Q: What does optB86b-vdW on r2SCAN geometries give for magnesium impurity atoms dissolved in TiSi2 (titanium disilicide) in #70 (element-rich limits at μ_i = μ_i(pure element) or where a vacancy formation energy reaches zero, other compounds neglected) (remark: not checked against measurements; a lower, disordered structure isn't counted; this route is in doubt)?
A: The equilibrium activation energy for diffusion by the interstitial mechanism, relative to its most stable site (Ti-rich limit) is 3.44 eV and the equilibrium activation energy for diffusion by the interstitial mechanism, relative to its most stable site (Si-rich limit) is 2.92 eV.

Task: estimate the optB86b-vdW on r2SCAN geometries result for lithium impurity atoms dissolved in MoSi2 (molybdenum disilicide) in #139 (element-rich limits at μ_i = μ_i(pure element) or where a vacancy formation energy reaches zero, other compounds neglected) (remark: not checked against measurements; may not be converged with the cell's size; this route is in doubt).
Answer: equilibrium activation energy for diffusion by the interstitial mechanism, relative to its most stable site (Mo-rich limit) 4.91 eV and equilibrium activation energy for diffusion by the interstitial mechanism, relative to its most stable site (Si-rich limit) 4.22 eV